DFT results

Calculations on CuIrLa2C (P4/mmm) with N12 yield a formation energy from the elements of -0.3 eV atom⁻¹.

Calculations on Al5P4As (I-4) with DFT (r2SCAN) yield a formation energy from the elements of -0.7 eV atom⁻¹.

With AM05, we obtain for SbRh3 (Pm-3m) a formation energy from the elements of -0.2 eV atom⁻¹.

Calculations on AuBa (P63/mmc) with hybrid DFT (HSE06) (remark: doubtful: it includes the strain energy of another functional's geometry) yield a formation energy from the elements of -0.6 eV atom⁻¹.

With hybrid DFT (HSE06), we obtain for Cu2Mg2Ba3P4 (P-3m1) a formation energy from the elements of -1.0 eV atom⁻¹.

With DFT-PBEsol, we obtain for TiBC (P63/mmc) a formation energy from the elements of -0.6 eV atom⁻¹.

Calculations on BiCu5 (C2/m) with PET-MAD-S 1.6 (machine-learned potential) yield a formation energy from the elements of 0.2 eV atom⁻¹.

Calculations on NiMo3 (Pm-3n) with r²SCAN+rVV10 yield a formation energy from the elements of 0.1 eV atom⁻¹.

With r²SCAN-L, we obtain for Al2PtNb (P4/mmm) a formation energy from the elements of -0.6 eV atom⁻¹.

Calculations on Re2WS2Se4 (Cm) with MS0 (remark: doubtful: it includes the strain energy of another functional's geometry) yield a formation energy from the elements of -0.3 eV atom⁻¹.

With r²SCAN+rVV10, we obtain for Zr4CoPd (P4/mmm) a formation energy from the elements of -0.3 eV atom⁻¹.

Calculations on VCu2LiS4 (P-42m) with DFT (r2SCAN) yield a formation energy from the elements of -0.9 eV atom⁻¹.